Simulation summary

Compound, Symmetry, System, Method, Remark, Result
"Si(001) 2×1 surface with the first layer replaced by Ge, without co-adsorbates", -, "reaction SiH2Cl* → SiHCl* + H* (decomposition of an adsorbed fragment; the group's H moves to a surface Ge atom that is three or more bonds from its site, and its Si atom bonds to a surface Ge atom that is three or more bonds from its site) at the two atoms of one dimer (Ge-SiH2Cl and Ge-Cl), 2.36 nm² cell", r2SCAN+rVV10, not checked against measurements, ΔEr (product at best site found) -0.29 eV
"(111) surface of cubic (fluorite, Fm-3m) CeO2", -, "bare, lowest termination found", r2SCAN+rVV10, not checked against measurements, surface energy 1.06 J/m²
gas-phase dissociative ionization e⁻ + ZnCl2(SMe2) → ZnCl(SMe2)⁺ + Cl + 2 e⁻, -, -, ωB97M-V//ωB97X-D3(BJ), not checked against measurements, thermochemical reaction threshold ΔE(0 K) 10.56 eV
amorphous In-Ga-Zn oxide (In:Ga:Zn = 2:2:1), -, "O atom (neighbours Ga at 1.80 Å (which has 4 O), Ga at 1.80 Å (4 O); 2.92 Å from the defect) at interstitial H (charge -1; as H on metal; nearest metals Ga at 1.7 Å, Zn at 1.8 Å, Zn at 2.7 Å, Ga at 3.0 Å and Ga at 3.1 Å)", r2SCAN ΔSCF, "not checked against measurements; a learned potential made the glass; usually not the lowest form at this charge; without the cell's charged background, about 0.2 eV higher per unit of positive charge", O 1s BE shift vs. mean O BE of the defect-free film -0.26 eV
reaction Si2H6* → SiH3SiH2* + H* on Si-terminated ZrSi2(021) (axes c < a < b), -, -, rev-vdW-DF2, this method missed its lab check, transition-state energy referenced to the vapour-phase reactant -0.46 eV
the gas-phase dissociation AlBrI2⁺ → AlI2 + Br⁺, -, -, ωB97M-V//ωB97X-D3(BJ), not checked against measurements, reaction energy for dissociation at 0 K 6.31 eV
F atom elimination from gaseous CF₃CF=CHF upon electron capture to leave the CF₃CFCH⁻ anion, -, "parent molecule: (Z)-1,2,3,3,3-pentafluoropropene", CCSD(T)//ωB97X-D3(BJ), not checked against measurements, thermochemical reaction threshold ΔE(0 K) 2.91 eV
CH₃C(C)O(ads) → CH₃CC(ads) + O(ads) on Al-terminated RuAl(100), -, -, harmonic transition-state theory on RPBE//rev-vdW-DF2, -, "log10 of the forward rate constant in s⁻¹ at 200 °C -2.5; log10 of the forward rate constant in s⁻¹ at 300 °C 0.3; log10 of the forward rate constant in s⁻¹ at 400 °C 2.2; lg(k_rev/s⁻¹) at 300 °C, site-normalised, unit coverages 1.9"
amorphous InGaZnO₄ with a surface OH concentration of 6.9 per nm², -, "reaction O-H* + O-Ti(OiPr)3* → (O)2Ti(OiPr)2* + iPrOH (later ligand exchange; following O-H* + Ti(OiPr)4 → O-Ti(OiPr)3* + iPrOH; the grafted Ti is bonded to one O and one OH of the surface), 1.16 nm² cell", RPBE//r2SCAN+rVV10, not checked against measurements; one patch of a glass that a learned potential made, "reaction energy including product desorption -0.35 eV; ΔE_rxn (adsorbed products, before desorption) -0.01 eV; desorption energy of the gaseous product -0.34 eV"
monoclinic gallium(III) oxide, -, "zinc-on-gallium substitution, charge +1, spin 1, on the Ga site with 4 O at a mean 1.84 Å, about Cs symmetry, nucleus: Ga with 4 O at 1.82 to 1.87 Å, 3.23 Å from the atom with the most spin", HSE06 hybrid DFT, -, CQ(⁶⁹Ga) -23.1 MHz; nuclear quadrupole coupling asymmetry η 0.33; ∫(ρ↑ − ρ↓) dV over the atom's Voronoi cell -0.005 electrons; l = 0 projected spin population in the atom's PAW sphere -0.003 electrons; spin-up minus spin-down p occupation in the atom's PAW sphere -0.005 electrons; atomic d spin population ρd (PAW sphere) 0.003 electrons
amorphous In-Ga-Zn-O (In:Ga:Zn = 3:1:1), -, "In atom (bonded to 5 O; 2.57 Å from the defect) at an O vacancy holding one H (charge -1; as H on metal; the missing O was bonded to 3 In and 1 Ga; nearest metals Ga at 1.7 Å, In at 2.4 Å, In at 2.6 Å, In at 2.9 Å and In at 3.4 Å)", HSE06 on r2SCAN geometries, "such values missed their lab check, which had only other elements; a learned potential made the glass; it may ionize in a larger cell; metals trap two of the electrons, and in HSE06 such forms are almost never as stable as charge +1; includes a lasting rearrangement of the glass", ¹¹⁵In C_Q 249 MHz
gas-phase reaction Ti(CH2Ph)Cl3 → TiCl3 + CH2Ph, -, -, ωB97M(2)//PBE0-D3(BJ), -, bond strength as the dissociation enthalpy at T = 298 K 187.6 kJ/mol
Pt2Al3, P-3m1, -, rev-vdW-DF2, -, "highest phonon wavenumber, LO-TO splitting not included 386 1/cm; E_ZPE 0.037 eV per atom; lattice vibrational entropy at T = 298 K per mol of formula units 152.1 J/(mol K)"
HfO2, Pca21, "C migration by the vacancy mechanism, path: the lowest for long-range travel along one line, on O's site, paired with a vacancy of O, charge 0", HSE06 hybrid DFT, a rival form or path lies close; not checked against measurements, migration volume (positive if pressure raises the barrier) 5.6 Å³; strain derivative of the migration barrier for biaxial strain in the (001) plane (tensile positive) -211 meV/%; strain derivative of the migration barrier for uniaxial stress along [100] (tensile strain positive) -91 meV/%
rocksalt magnesium oxide, -, "carbon-on-oxygen substitution, charge +1, spin 3/2, about Oh symmetry, nucleus: C with 6 Mg at 2.25 Å, part of the defect and with the most spin", DD-PBE0 on HSE06 geometries, -, "¹³C Fermi contact term a 1.71 MHz; dipolar part of the ¹³C hyperfine interaction, (A∥ − A_iso)/2 0.00 MHz; ∫(ρ↑ − ρ↓) dV over the atom's Voronoi cell 2.252 electrons"
amorphous In-Ga-Zn-O (In:Ga:Zn = 3:1:2), -, "O atom (bonded to 3 In and 1 Zn at 1.90 to 2.35 Å), defect-free, quenched sample 3", r2SCAN meta-GGA, such values missed their lab check; a learned potential made the glass, ¹⁷O quadrupolar coupling constant C_Q 1.89 MHz; asymmetry parameter of the nuclear quadrupole interaction 0.57
the reaction SiI2CH3* → CH3* + SiI2* on Si-terminated TiSi(210) (axes b < c < a), -, -, rev-vdW-DF2, this method missed its lab check; further bonds break past the saddle, activation barrier relative to the adsorbed reactant 1.80 eV
"aqueous conversion of [SnCl2(OH)]⁻ (trigonal pyramidal, singlet) to [SnCl2(OH)(H2O)]⁻ (seesaw, singlet)", -, balanced by liquid water, PBE0-D3(BJ)/SMD//B3LYP-D4 with no outer waters, not checked against measurements, "standard Gibbs energy change (ΔG°, 25 °C) 35.8 kJ/mol"
parallel-plate capacitor of wurtzite-type Al₀.₆₇Sc₀.₃₃N(0001) with both Al(111) plates grounded, -, "8 cation planes thick, ordered alloy with zigzag chains of the rarer cation, fcc Al strained to fit the film, abrupt single-domain model, with 1/3 N removed for each outermost cation at its top interface, polarized toward the top interface", TASK on r2SCAN+rVV10 geometries, not checked against measurements; an electrode reconstructed; an electrode reconstructed in the reference capacitor, change in the top electron barrier on going from the stoichiometric to the off-stoichiometric interface -0.66 eV
gaseous SiF3I, -, 10 Pa in 100 Pa of N2, unimolecular rate theory on r2SCAN-D4//PBE0-D3(BJ), the same calculation in ωB97M-V missed its lab check on main-group rates, log10 of an upper bound on the total one-step unimolecular decomposition rate in s⁻¹ at 100 °C -28.4; log10 of an upper bound on the total one-step unimolecular decomposition rate in s⁻¹ at 200 °C -19.4; log10 of an upper bound on the total one-step unimolecular decomposition rate in s⁻¹ at 300 °C -13.6; log10 of an upper bound on the total one-step unimolecular decomposition rate in s⁻¹ at 400 °C -9.7; lower bound on the temperature at which the total one-step unimolecular decomposition rate reaches 0.01 s⁻¹ 775 °C
Si substituting for Ti at the (011) twin boundary in C54 TiSi2, -, "0.88 solute atoms per nm², with a the shortest axis and c the longest", DFT (PBEsol), not checked against measurements, segregation energy from the same sort of site in bulk TiSi₂ (negative if bound) at the most stable site -0.80 eV
fluorinated wurtzite ZnO(10-10) with 11.9 F/nm², -, "reaction Zn(py)* + 2 F* → Zn vacancy + ZnF2(py)(g) (py = pyridine) at a top Zn atom (originally bonded to 4 F and 1 O), 1.34 nm² cell", rev-vdW-DF2//r2SCAN+rVV10, "not checked against measurements; a state may be metastable; the surface is metastable, as it has a lower form", E_des(etch product) 2.19 eV
"silicon (001) (clean, 2x1 reconstruction)", -, "band of the umbrella of SiH3 bonded to C (mixed with the antisymmetric deformation of SiH3 bonded to C; one mode per cell) at the reacting site after the step SiH4(g) → SiH3* + H* (at the two atoms of one dimer (bare Si and bare C)), 2.4 nm² cell", r2SCAN+rVV10, "the structure has an imaginary mode, so may not be a minimum; the product may have lower forms", share of the assigned vibration in the band 69 %
amorphous In-Ga-Zn-O (In:Ga:Zn = 1:3:6), -, "Zn atom (bonded to 3 O and 1 H; to 4 O without the defect; 1.69 Å from the defect) at interstitial H (charge -1; as H on metal; nearest metals Zn at 1.6 Å, Zn at 1.7 Å, Ga at 2.3 Å, Zn at 2.9 Å and Zn at 3.0 Å)", r2SCAN meta-GGA, "such values missed their lab check; a learned potential made the glass; usually not the lowest form at this charge; the sign means little, as η is near 1", ⁶⁷Zn C_Q 18.7 MHz; asymmetry parameter of the nuclear quadrupole interaction 0.96